| Compound | Space group | Theory | Result |
|---|---|---|---|
| Tb2Ni2Sn | P4/mbm | r²SCAN | Re εr at 633 nm wavelength -3.1; optical dielectric constant (imaginary part, 633 nm) 19 |
| CsLiSnAs2 | C2/m | r²SCAN+rVV10 | distance between the nearest lithium and arsenic atoms 2.54 Å; distance between the nearest tin and arsenic atoms 2.61 Å; distance between the nearest cesium and arsenic atoms 3.63 Å |
| orthorhombic Ag₃AuIn₂ intermetallic | Cmmm | r²SCAN | DOS at EF with SOC 0.30 per eV per atom |
| monoclinic lithium cerium tetraphosphate | C2/c | r²SCAN+U | electron DOS effective mass 28 m_0; conduction band effective density of states Nc at 300 K 3.7e+21 per cm³; ΔE to next CB (same spin) 0.00 eV; absolute energy difference between the majority- and minority-spin conduction band edges 0.90 eV; DOS effective mass m*_DOS (holes) 23 m_0; valence band effective density of states Nv at 300 K 2.9e+21 per cm³ |
| monoclinic strontium platinum iodide (Sr₃PtI₃) | P2₁/m | r²SCAN+rVV10 | N(EF) 0.32 per eV per atom |
| orthorhombic YbNiSn intermetallic | Pnma | r²SCAN | shear modulus G 34.2 GPa; E-modulus 90.2 GPa; Poisson ratio 0.32; mass per unit volume 9.68 g cm⁻³; bulk modulus 82.4 GPa; universal anisotropy index A^U 0.37 |
| La2PtSi2 | C2/m | r²SCAN | worst-axis ρ0λ 36.6 ×10⁻¹⁶ Ω m²; current spin polarization 11 % |
| monoclinic C₁₄H₁₈N₄O₄ | P2₁/c | r²SCAN | r²SCAN energy gap without spin-orbit interaction 3.86 eV |
| Hf3CuZn2 | P4/mmm | r²SCAN | calculated band gap 0.0 eV |
| tetragonal Y₂FeZn intermetallic | P4/mmm | r²SCAN | Re εr at 633 nm wavelength 0.68; optical dielectric constant (imaginary part, 633 nm) 10 |
| hexagonal magnesium iron germanide (Mg₂Fe₃Ge) | P6₃/mmc | r²SCAN | absorptive part of the interband relative permittivity at 0.5 eV 44; absorptive part of the interband relative permittivity at 0.75 eV 36; absorptive part of the interband relative permittivity at 1 eV 41; absorptive part of the interband relative permittivity at 1.25 eV 25; absorptive part of the interband relative permittivity at 1.5 eV 23; absorptive part of the interband relative permittivity at 2 eV 26 |
| monoclinic Sc₄Pt₂In₅ intermetallic | P2/m | r²SCAN | 44 component of the elastic stiffness tensor in Voigt notation 52.3 GPa; 55 component of the elastic stiffness tensor in Voigt notation 33.4 GPa; 66 component of the elastic stiffness tensor in Voigt notation 54.0 GPa; 15 component of the elastic stiffness tensor in Voigt notation -13.8 GPa; 25 component of the elastic stiffness tensor in Voigt notation -1.6 GPa; 35 component of the elastic stiffness tensor in Voigt notation 6.0 GPa |